Computed values

At the ωB97M-V//r2SCAN+rVV10 level, the ligand transfer F* + AlCl2(CH3) → Cl* + AlFCl(CH3), which hands Cl to a top Ga atom (originally bonded to 3 F and 2 O) on fluorinated (010)-oriented beta-phase Ga2O3, fluorine areal density 11.6×10¹⁴ cm⁻² (surface area of 1.37 nm² per cell) (remark: not checked against measurements; the surface is metastable, as it has a lower form) shows an energy of the most strongly bound state found relative to the separated reactants of -3.22 eV and a ΔE_rxn from the most strongly bound state found to the separated products of 2.59 eV.
At the HSE06-D3(BJ)//r2SCAN+rVV10 level, the ligand transfer F* + SiCl4 → Cl* + SiFCl3, which hands Cl to a top Al atom (originally bonded to 5 F) on α-AlF3(11-20) surface (surface area of 1.39 nm² per cell) (remark: not checked against measurements) shows an energy of the most strongly bound state found relative to the separated reactants of -1.14 eV and a ΔE_rxn from the most strongly bound state found to the separated products of 0.89 eV.
According to HSE06-D3(BJ)//r2SCAN+rVV10, the ligand transfer F* + SiCl2(CH3)2 → Cl* + SiFCl(CH3)2, which hands Cl to a top In atom (originally bonded to 6 F) on (01-12) InF3 surface (surface area of 1.17 nm² per cell) (remark: not checked against measurements) has an energy of the most strongly bound state found relative to the separated reactants of -1.41 eV and a ΔE_rxn from the most strongly bound state found to the separated products of 0.60 eV.
According to rev-vdW-DF2//r2SCAN+rVV10, the ligand transfer F* + Hhfac → hfac* + HF, which hands hfac to a top Hf atom (originally bonded to 5 F and 1 O) on a-HfO2 with an areal fluorine density of 6.7×10¹⁴ cm⁻² (surface area of 1.19 nm² per cell) (remark: not checked against measurements; one patch of a glass that a learned potential made; the surface is metastable, as it has a lower form) has an energy of the most strongly bound state found relative to the separated reactants of -1.32 eV and a ΔE_rxn from the most strongly bound state found to the separated products of 1.02 eV.